Computed values

Q: What does transition-state theory on r2SCAN+rVV10 give for the reaction Si-O + HCl → Si-Cl + H-O of one molecule with one Si-O bond in amorphous fluorinated silicon oxide (SiOF) with 7 at.% fluorine (simulation cell Si36F8O68) (at one 1.59 Å bond picked as typical, with the attacked Si bonded to 1 F and 3 O, and the leaving O to 2 Si at an angle of 153° to the bond) (remark: not checked against measurements; the glass is a bond-switching model; rough, as the saddle's unstable mode wasn't resolved; the attacked bond doesn't fully break; no tunnelling or back reaction)?
A: The log10 prefactor (s⁻¹, incl. ZPE term, 25 °C) is 11.0, the log10 of the first-order rate constant in s⁻¹ at 400 °C for a molecule adjacent to the bond is -3.6, the log10 of the reaction rate per bond in s⁻¹ at 400 °C, in equilibrium with the gas at 1 bar is -8.3, the log10 prefactor (s⁻¹, incl. ZPE term, 400 °C) is 11.4, the log10 of the first-order rate constant in s⁻¹ at 900 °C for a molecule adjacent to the bond is 2.9 and the log10 of the reaction rate per bond in s⁻¹ at 900 °C, in equilibrium with the gas at 1 bar is -2.5.